Computed values

Q: What does r2SCAN+SOC give for the TaW5 (100) surface (C2/m, monoclinic) (film thickness 19.0 Å)?
A: The density of states within about 0.2 eV of the Fermi level is 0.500 states/eV per atom.

Q: What does EV93 give for Ag2SiTe3 (P2_1/c, monoclinic) (remark: doubtful)?
A: The mean electronic relative permittivity is 10.99 and the long-wavelength refractive index (mean over directions) is 3.314.

Q: What does HSE06 give for the point defect Cd(In) (9-fold site) in AgIn5 (I4/mcm, tetragonal) (substituted fraction x = 1/20)?
A: The substitution energy is -0.1 eV.

Task: estimate the PET-OMat-S (machine-learned potential) result for Pt5Cu (P4/mmm).
Answer: formation energy -0.1 eV/atom

Q: What does HSE06 give for a neutral Se vacancy (site 1 of 4) in a sheet of Sn3GeS4Se4 (36-atom cell)?
A: The calculated widest gap near the Fermi level is 1.147 eV and the calculated gap between filled and empty levels is 1.147 eV.

Task: estimate the r2SCAN result for the La2FeCoCGe2 (010) surface (Cm, monoclinic) (film thickness 10.1 Å) (remark: doubtful: it includes the strain energy of another functional's geometry).
Answer: surface energy 1.7 J/m2

Task: estimate the LDA result for the ZrAg4 (110) surface (I4/m, tetragonal) (film thickness 13.9 Å) (remark: doubtful: it includes the strain energy of another functional's geometry).
Answer: surface energy 1.8 J/m2

Task: estimate the HSE06 result for the point defect P(S) (next to 1 Ti and 2 Zr) in a sheet of Zr3TiS8 (substituted fraction x = 1/24).
Answer: calculated widest gap near the Fermi level 1.289 eV and calculated gap between filled and empty levels 0.000 eV

Task: estimate the PET-OMat-S (machine-learned potential) result for the point defect S(P) in CaNi4AsP2 (P4/mmm, tetragonal) (substituted fraction x = 1/8).
Answer: substitution energy 0.4 eV

Task: estimate the SG4 result for a two-dimensional crystal of ScOCl (Pmmn, orthorhombic) (1-layer).
Answer: electron affinity 3.9 eV

Task: estimate the SevenNet-0 (machine-learned potential) result for the point defect Hf(Nb) (next to 3 S and 3 Se) in Li2Nb2Se3S (P3m1, trigonal) (substituted fraction x = 1/8).
Answer: substitution energy -0.7 eV

Task: estimate the PET-MAD-S 1.6 (machine-learned potential) result for Ta2NbWC3 (R3m, rhombohedral).
Answer: formation energy -0.5 eV/atom

Task: estimate the PBEsol result for a neutral Cr interstitial in AgTl2CrCl6 (C2/m) (30-atom cell).
Answer: net spin moment of the cell 15 μB and largest spin moment on one atom 3.335 μB

Q: What does PBEsol give for the neutral point defect Va(Ga) (13-fold site) in BaIr2PdGa4 (R-3m, rhombohedral) (32 atoms per supercell)?
A: The density of states within about 0.4 eV of the Fermi level is 0.446 states/eV per atom.

Q: What does SevenNet-l3i5 (machine-learned potential) give for the point defect Fe(Ta) in A15 Ta3Au (substituted fraction x = 1/24)?
A: The substitution energy is 0.7 eV.

Task: estimate the r2SCAN+D3(BJ) result for NbSnSe4 (C2/m, monoclinic).
Answer: formation energy -0.6 eV/atom

Q: What does r2SCAN give for the MoAl (001) surface (Fd-3m, cubic) (film thickness 4.6 Å)?
A: The work function is 4.0 eV.

Q: What does r2SCAN give for the neutral point defect Va(Se) (next to 2 Sb and 1 Sc) in a sheet of ScSbSe2Te (30 atoms per supercell)?
A: The height between the outermost atoms is 6.954 Å, the mean outward shift of the defect site's first shell of neighbours is -0.019 Å and the largest shift of a host atom is 0.289 Å.

Q: What does r2SCAN+D3(BJ)-ATM give for the point defect K(Ra) in Ra2YOsO6 (Fm-3m, cubic) (substituted fraction x = 1/8) (remark: not the ground state)?
A: The substitution energy is 2.9 eV.

Q: What does HSE06 give for the point defect Cr(Zr) in cubic perovskite BaZrO3 (12.5% Cr doping)?
A: The calculated gap between filled and empty levels is 2.069 eV, the net spin moment of the cell is 2 μB and the largest spin moment on one atom is 2.030 μB.

Task: estimate the PBEsol result for the point defect Ti(Ag) in orthorhombic AgCNS (substituted fraction x = 1/8).
Answer: lattice constant a 6.818 Å, lattice constant b 11.01 Å, lattice constant c 4.001 Å, mean distance from the doped site to its nearest neighbour 1.968 Å and change in volume per atom -5.061 %

Task: estimate the PBEsol result for the point defect Pb(Al) (site 6 of 6) in Al6N2P3As (Cm, monoclinic) (substituted fraction x = 1/18).
Answer: substitution energy 3.1 eV

Task: estimate the MEAM (force field) result for Ni8Cu (I4/mmm).
Answer: bulk modulus 183 GPa

Task: estimate the r2SCAN0 result for the neutral point defect Nb(Mg) in MgNb2S4 (Pnnm, orthorhombic) (28 atoms per supercell) (remark: doubtful: a missing or small moment may come from starting with too little spin, or none).
Answer: calculated widest gap near the Fermi level 1.379 eV, calculated gap between filled and empty levels 1.379 eV, net spin moment of the cell 1 μB and largest spin moment on one atom 0.656 μB

Task: estimate the optPBE-vdW result for the point defect As(Sn) (9-fold site) in Ca2NiSn2 (C2/m, monoclinic) (substituted fraction x = 1/12).
Answer: density of states within about 0.4 eV of the Fermi level 0.522 states/eV per atom

Task: estimate the WC result for Ge3Si3N8 (Cc, monoclinic) (remark: doubtful: it includes the strain energy of another functional's geometry).
Answer: formation energy -0.6 eV/atom

Q: What does r2SCAN give for Sr3Pt4Al4 (I-42m, tetragonal)?
A: The density of states within about 0.4 eV of the Fermi level is 0.423 states/eV per atom.

Task: estimate the r2SCAN result for BaCuSn (P4/nmm, tetragonal).
Answer: formation energy -0.4 eV/atom

Q: What does r2SCAN+rVV10 give for the InNiO3 (11-20) surface (R3c, rhombohedral) (film thickness 7.8 Å) (remark: doubtful: it includes the strain energy of another functional's geometry)?
A: The surface energy is 1.5 J/m2.

Task: estimate the r2SCAN result for a neutral Ar interstitial in Sr4Pd5Zn3 (P-6m2) (36-atom cell).
Answer: largest shift of a host atom 1.067 Å

Q: What does r2SCAN give for the TaTi2C3 (10-10) surface (P-3m1, trigonal) (film thickness 10.7 Å)?
A: The work function is 4.1 eV.

Task: estimate the SOGGA result for the point defect Si(As) (5-fold site) in HfZrTiPdNi3As4 (P1, triclinic) (substituted fraction x = 1/12) (remark: doubtful: it includes the strain energy of another functional's geometry).
Answer: substitution energy 0.4 eV